Calculated properties

CoMn2S3 (I-42d)
functional: r2SCAN+rVV10
largest atomic moment: 4.05 μB
magnetisation: 0.20 T
lead of parallel spins over the best other order: -246 meV per magnetic atom

CuInXeBr4 (P3)
functional: r2SCAN+rVV10
density: 4.80 g/cm³
energy above competing phases: 21 meV/atom
cohesive energy: 2.49 eV/atom